Calculated properties

1. underdense amorphous InGaZnO₄ of density 5.24 g/cm³, O atom (bonded to 1 In and 2 Ga; 2.83 Å from the defect) at an O vacancy holding two H (charge 0; as two H on metals; the missing O was bonded to 2 Ga and 1 Zn; nearest metals Zn at 1.7 Å, Ga at 2.0 Å, Ga at 2.7 Å, Zn at 2.8 Å and Zn at 3.5 Å): r2SCAN (remark: such values missed their lab check; a learned potential made the glass; includes a lasting rearrangement of the glass) electric quadrupole coupling constant C_Q of the O-17 nucleus 4.91 MHz, EFG tensor asymmetry 0.36